Simulation summary

Task: estimate the r²SCAN+SOC result for YMgB4 (space group P6/mmm) (2 + 2 superlattice).
Answer: heat of formation -0.37 eV atom⁻¹